Computed values

According to r²SCAN, BaCeGeO5 (space group C2/c) has a volume of 17 Å³/atom.